DFT (r2SCAN) gives As-site Si (Si(As)) (site 1 of 2) in Al3PAs2 (No. 186) (site fraction 1/16) a lattice constant a of 3.953 angstrom, a lattice parameter c of 19.61 angstrom, an average distance from the dopant site to its 4 nearest neighbors of 2.444 angstrom and a relative change in volume per atom of 0.092 %.
DFT-PBEsol gives Co-site Zn (Zn(Co)) (site 1 of 3) in Ti-Ru-Ir-Co compound TiRu2IrCo4 (No. 12) (site fraction 1/16) a lattice constant a of 8.854 angstrom, a b-axis length of 5.156 angstrom, a lattice parameter c of 5.134 angstrom, an average distance from the dopant site to its 12 nearest neighbors of 2.618 angstrom and a relative change in volume per atom of 0.959 %.
r2SCAN+D3(BJ) predicts that Ga-site Hg (Hg(Ga)) (site 3 of 6) in Ga6TeSe2S3 (No. 156) (site fraction 1/18) has a lattice constant a of 3.746 angstrom, a lattice parameter c of 23.59 angstrom, an average distance from the dopant site to its 4 nearest neighbors of 2.574 angstrom and a relative change in volume per atom of 0.124 %.
DFT (r2SCAN) predicts that O-site N (N(O)) (site 3 of 4) in magnesium zinc oxide (Mg3Zn4O7) (No. 5) (site fraction 1/14) has a lattice constant a of 10.22 angstrom, a b-axis length of 4.545 angstrom, a lattice parameter c of 7.242 angstrom, an average distance from the dopant site to its 4 nearest neighbors of 2.008 angstrom and a relative change in volume per atom of 0.717 %.
DFT (r2SCAN) predicts that Si substituting for C in Nb2C (Pnma) (1 in 8) has a lattice constant a of 11.12 angstrom, a b-axis length of 3.143 angstrom, a lattice parameter c of 5.009 angstrom, an average distance from the dopant site to its 6 nearest neighbors of 2.388 angstrom and a relative change in volume per atom of 3.641 %.
DFT (r2SCAN) gives In-site Zn (Zn(In)) in indium aluminum arsenide (InAl7As8) (No. 25) (site fraction 1/4) a lattice constant a of 4.022 angstrom, a b-axis length of 8.082 angstrom, a lattice parameter c of 11.49 angstrom, an average distance from the dopant site to its 4 nearest neighbors of 2.451 angstrom and a relative change in volume per atom of -0.752 %.
DFT (r2SCAN) gives Ta substituting for Nb (site 1 of 2) in Nb4W5Mo (P4/mmm) (25% Ta) a lattice constant a of 3.208 angstrom, a lattice parameter c of 16.11 angstrom, an average distance from the dopant site to its 8 nearest neighbors of 2.793 angstrom and a relative change in volume per atom of -0.026 %.
hybrid DFT (HSE06) gives Ga-site B (B(Ga)) (site 1 of 3) in In3Ga3PSb5 (No. 8) (with 11.1% boron) a lattice constant a of 14.41 angstrom, a b-axis length of 4.368 angstrom, a lattice parameter c of 12.39 angstrom, an average distance from the dopant site to its 4 nearest neighbors of 2.280 angstrom and a relative change in volume per atom of -2.627 %.